DFT results

TASK on r²SCAN+rVV10 geometries gives the short-circuited TiN(111)/Pca2_1-Hf0.5Zr0.5O2(001)/TiN(111) heterostructure with each electrode terminated by its Ti plane (8 cation planes thick, ordered alloy, rock-salt TiN strained to fit the film, abrupt single-domain model, polarization counted from cubic fluorite, with 1/2 O added and 1/2 H added for each outermost cation at its top interface, polarized toward the top interface) (remark: not checked against measurements; the reference film became distorted at an interface) a shift of the top interface's electron barrier from the stoichiometric interface's of 0.66 eV.